[r2SCAN] PdNi₂ [P3̄m1]: magnetization M = 0.62 μB/atom
[RPBE] CoFe, (110)-oriented slab, about 8 Å thick, with Al for the outermost Fe: magnetization M = 1.26 μB/atom
[PBEsol] hcp cobalt (101̄0) surface [P6₃/mmc], 8.5 Å film: magnetization M = 1.67 μB/atom
[PBE] BaFe₂P₂O₈ (1 0 0) surface [P1̄], 12.1 Å film: magnetization M = 0.62 μB/atom
[PBEsol] Mn2NiSi [I-4m2], (100) surface, 5.4 Å film (remark: doubtful): magnetization M = 1.48 μB/atom
[PBE] RuCo₅ (0 0 1) surface [P2/m], 6.2 Å film: magnetization M = 1.57 μB/atom
[vdW-DF-C09] FeB-type manganese monoboride (0 0 1) surface [Pnma], 6.1 Å film: magnetization M = 0.73 μB/atom
[r2SCAN] MnPtS₄ [P2/m], two-dimensional structure, 2 layers: magnetization M = 0.50 μB/atom